Simulation summary

- AlWTaTi (F-43m, no. 216), (110) slab, film thickness 9.0 Å: r²SCAN+SOC surface energy 2.40 J/m2
- TiCuGe (I4/mmm, no. 139), (100) slab, film thickness 10.8 Å: r2SCAN surface energy 2.20 J/m2
- Sn4CuAu2 (C2/m, no. 12), (001) slab, film thickness 17.6 Å: HSE12 (remark: doubtful: it includes the strain energy of another functional's geometry) surface energy 0.57 J/m2
- Ba2As (Fm-3m), (110) surface, 10.9 Å film: MACE-MPA-0 (machine-learned potential) surface energy 0.31 J/m2
- VTiS3 (P21/m, no. 11), (100) slab, film thickness 11.4 Å: PBEsol surface energy 1.03 J/m2
- Ni6Fe (I4/mmm, no. 139), (100) slab, film thickness 3.7 Å: PBEsol surface energy 2.72 J/m2
- SnNiMn (F-43m, no. 216), (110) slab, film thickness 10.2 Å: PBEsol surface energy 1.55 J/m2
- YKO2 (P63/mmc, no. 194), (11-20) slab, film thickness 5.1 Å: PET-OMat-S+D3(BJ) (machine-learned potential) surface energy 1.37 J/m2
- ordered Mg0.5Cd0.25Zn0.25O (I-42m, no. 121), (100) slab, film thickness 4.7 Å: r²SCAN+D3(BJ)-ATM surface energy 2.61 J/m2
- Y3AgZn2 (P4/mmm), (110) surface, 10.0 Å film: HSE06 (remark: doubtful: it includes the strain energy of another functional's geometry) surface energy 1.13 J/m2
- ZrKSe2F (P21/m, no. 11), (010) slab, film thickness 3.8 Å: LDA (remark: doubtful: it includes the strain energy of another functional's geometry) surface energy 0.49 J/m2
- NbSr2N3 (C2/c, no. 15), (001) slab, film thickness 12.5 Å: PBEsol surface energy 0.92 J/m2